First-principles data

crystal  space group  system  theory  remark  result
tetragonal CaPd₂SiP(100) surface  I4mm  8.2 Å film  r2SCAN-L  -  N(E) within ~0.2 eV of E_F 0.523 states/eV per atom
orthorhombic ZrTaN₃  Pnma  -  DFT-LDA  doubtful: it includes the strain energy of another functional's geometry  E_form -1.92 eV per atom
Sb3AsS6  Pmc21  -  vdW-DF2  -  cell volume per atom 27.7 Å³ per atom
tetragonal Ag₂CuVTe₄  P4̄2m  Cd at the Cu position, 1 in 4  GGA-PBEsol  -  total magnetic moment per cell 1 Bohr magnetons; maximum local spin moment 0.670 Bohr magnetons
CdCN2  R-3m  Fe substituting for Cd, 1 in 13  GGA-PBEsol  -  total magnetic moment per cell 4 Bohr magnetons; maximum local spin moment 3.412 Bohr magnetons
VW4O12  I4/mmm  neutral V-on-W antisite, 34-atom cell  r²SCAN  doubtful  N(E) within ~0.4 eV of E_F 0.244 states/eV per atom; spin polarization P close to the Fermi level 32.54 %; total magnetic moment per cell 6.392 Bohr magnetons; maximum local spin moment 1.877 Bohr magnetons
monoclinic CaTa₂O₆  C2/m  neutral vacant Ta site, 36-atom cell  MS1  -  total magnetic moment per cell 1 Bohr magnetons; maximum local spin moment 0.632 Bohr magnetons
trigonal NbW₃Se₄Te₄  P3m1  Bi at the W position (site 2 of 3), 1 in 9  HSE  -  N(E) within ~0.4 eV of E_F 0.289 states/eV per atom
cubic CsInBr₃(110) surface  Fm3̄m  8.0 Å film  HISS  -  E_vac − E_VBM 6.53 eV
trigonal Hf₂Zr₂NbS₁₀  P3̄m1  neutral S antisite on the Zr site, 45-atom cell, from the pure elements  r2SCAN+D3(BJ)  -  E_form 6.99 eV
tetragonal LaVO₄  I4₁/amd  Pt at the vanadium position, 12.5% Pt  HSE  -  a-axis lattice constant 7.466 angstrom; unit cell dimension c 6.578 angstrom; avg. dopant–NN distance (4 neighbors) 1.859 angstrom; lattice volume change on a per-atom basis 1.059 %
tetragonal Mg₂Sc₂Pd  I4/mmm  neutral Sc antisite on the Pd site, 25-atom cell  r²SCAN  -  N(E) within ~0.4 eV of E_F 0.799 states/eV per atom
monoclinic Lu₂SiO₅  P2₁/c  Ce at the Lu position (site 2 of 2), 1 in 8  DD-r2SCANH  -  theoretical ε(lowest unoccupied) − ε(highest occupied) 5.398 eV; total magnetic moment per cell 1 Bohr magnetons; maximum local spin moment 0.935 Bohr magnetons
Na4HgP2  R-3m  (11-20) surface, 7.5 Å film  GGA-PBEsol  -  average nearest-neighbor distance 2.623 angstrom; film thickness t from the outermost nuclear positions 5.137 angstrom; shortest interatomic distance 2.378 angstrom
tetragonal AlHfNbO₆  P4₂nm  N at the O position (site 1 of 3), 4.17% N  SOGGA  -  total magnetic moment per cell 1 Bohr magnetons; maximum local spin moment 0.518 Bohr magnetons
triclinic RbICl  P1̄  -  DFT-LDA  doubtful: it includes the strain energy of another functional's geometry  E_form -1.55 eV per atom
rhombohedral MgHg₃SeTe₃  R3m  -  MS-PBEl  -  theoretical energy band gap 0.00 eV
2H-AgAlO₂  -  Nb at the Ag position, 1 in 8  r²SCAN  -  total magnetic moment per cell 2 Bohr magnetons
Mo3PtSe2S2Te4  Cm  -  r²SCAN  -  ρ 7.215 g/cm³; average nearest-neighbor distance 2.514 angstrom; a-axis lattice constant 12.51 angstrom; length of lattice vector b 7.246 angstrom; unit cell dimension c 7.452 angstrom; conventional unit-cell parameter β 124.1 deg
HfTa4Si3  I4/mcm  (101) surface, 4.5 Å film  HISS  -  theoretical energy band gap 0.00 eV
PdCuZnAl  -  (110) film, about 11 Å thick, with Ga for the outermost Al  r²SCAN  doubtful  N(E) within ~0.2 eV of E_F 0.294 states/eV per atom
Mg5In4Al  P4/mmm  (110) surface, 8.9 Å film  GGA-PBEsol  -  N(E) within ~0.2 eV of E_F 0.457 states/eV per atom
monoclinic CdHg₃Mg₄S₂Se₆  Cm  -  PET-OMAD-S (machine-learned potential)  -  cell volume per atom 26.5 Å³ per atom
chalcopyrite CdGeAs2  I-42d  Ru substituting for Ge, 1 in 8  MS2  doubtful: it includes the strain energy of another functional's geometry  ΔE_sub 1.16 eV